At the r2SCAN+D4 level, BiSeTe (C2/m) shows a calculated band gap of 0.51 eV.
According to r²SCAN, Fe$_{7}$Ta$_{6}$ (R3m) has a calculated band gap of 0.00 eV.
At the HSE level, Ba$_{4}$Nb$_{2}$O$_{12}$W (R3m) shows a calculated band gap of 4.18 eV.
At the HSE level, Bi$_{2}$O$_{9}$Sn$_{3}$ (P6$_{3}$/m) shows a calculated band gap of 3.98 eV.